Simulation summary

| Crystal | Symmetry | Theory | Result |
|---|---|---|---|
| ZnScRhO$_{4}$ | Imma, #74 | GW (G0W0@r2SCAN) | theoretical minimum direct energy gap 2.49 eV; QP weight at the VBM 0.74; spectral weight of the quasiparticle peak at the CBM 0.77; bandgap calculated with spin–orbit coupling (SOC) 2.50 eV; theoretical smallest same-k valence-to-conduction gap with SOC 2.50 eV |
| Cs$_{3}$LaAc$_{2}$O$_{6}$ | C2/m, #12 | hybrid DFT (HSE06) | theoretical minimum direct energy gap 3.81 eV; bandgap calculated with spin–orbit coupling (SOC) 3.61 eV; theoretical smallest same-k valence-to-conduction gap with SOC 3.61 eV |
| BiRuTe | P2$_{1}$/c, #14 | hybrid DFT (HSE06) | theoretical minimum direct energy gap 1.02 eV; bandgap calculated with spin–orbit coupling (SOC) 0.76 eV; theoretical smallest same-k valence-to-conduction gap with SOC 0.84 eV |
| TlBe2F5 | C2/c | hybrid DFT (HSE06) | theoretical minimum direct energy gap 6.81 eV; bandgap calculated with spin–orbit coupling (SOC) 5.76 eV; theoretical smallest same-k valence-to-conduction gap with SOC 6.43 eV |